Computed values

| crystal | symmetry | theory | theoretical smallest direct gap [eV] | hole mass (harmonic mean over directions) [m_e] |
|---|---|---|---|---|
| tetragonal ordered Zn₀.₂Hg₀.₈Se₀.₄Te₀.₆ | I-4m2, no. 119 | HISS | 0.500 | 0.102 |